DFT results

Within PBE+D3(BJ), ordered Ta₀.₅Nb₀.₅STe (space group P6̄m2) is found to have a unit cell dimension a of 3.444 Å, a unit cell dimension c of 12.27 Å, a calculated density of 7.811 g/cm3, a mean nearest-neighbour distance of 2.631 Å, a shortest bond length from Te to its first coordination sphere of 2.769 Å and a distance from Te to its farthest first-shell neighbor of 2.769 Å. Within PBE, SiSn (space group Imm2) (remark: without LO-TO splitting) is found to have a maximum zone-center phonon frequency (no LO-TO splitting) of 378 cm^-1. Within PBE, Al₅P₃N₂ (space group R3m) is found to have a mean atomic volume of 16.5 A^3/atom. Within r²SCAN, aurous oxide in the cuprite structure is found to have a polycrystalline shear modulus in the Voigt-Reuss-Hill approximation of 4.99 GPa, a Hill Young's modulus EH of 14.76 GPa, a single-crystal elastic constant C11 of 120.0 GPa, a single-crystal elastic constant C12 of 111.8 GPa and a single-crystal elastic constant C44 of 5.70 GPa.